Simulation summary

monoclinic hafnium oxide in P2_1/c, #14, complex formed by an Y dopant on a Hf site and the Li interstitial, charge -1, spin 1/2, about C1 symmetry, nucleus: Hf with 7 O at 2.05 to 2.26 Å, 5.62 Å from the atom with the most spin by r²SCAN on HSE06 geometries (remark: hardly checked against measurements for such a metal; this charge is never the stable one; the orbital term is left out, and may be large; the isotropic part lacks core polarization) → A_iso(¹⁷⁷Hf) 15.8 MHz, ¹⁷⁷Hf dipolar HFC A_dip (A∥ = A_iso + 2A_dip) -0.44 MHz
ordered Hf0.5Zr0.5O2 in Pc, #7, complex formed by a N dopant on an O site and a W dopant on a Hf site, polar orthorhombic phase, Hf and Zr in alternate (001) planes, charge 0, spin 1/2, on the O site with 2 Hf and 1 Zr at a mean 2.11 Å, about C1 symmetry, nucleus: Hf with 7 O at 2.02 to 2.31 Å, 3.77 Å from the atom with the most spin by r²SCAN on HSE06 geometries (remark: hardly checked against measurements for such a metal; the isotropic part lacks core polarization) → A_iso(¹⁷⁷Hf) 3.10 MHz, ¹⁷⁷Hf dipolar HFC A_dip (A∥ = A_iso + 2A_dip) 0.66 MHz
zircon-type hafnium silicate, complex formed by a Si antisite on the Hf site and an Y dopant on a Hf site, charge -2, spin 1/2, about C1 symmetry, nucleus: Hf with 8 O at 2.03 to 2.31 Å, 3.45 Å from the atom with the most spin by DFT-HSE06 (remark: the isotropic part lacks core polarization) → A_iso(¹⁷⁷Hf) -1.66 MHz, ¹⁷⁷Hf dipolar HFC A_dip (A∥ = A_iso + 2A_dip) -0.04 MHz